Calculated properties

r²SCAN+rVV10 predicts that PdPtBi₄ (P4/mmm) has a formation energy of -0.21 eV atom⁻¹.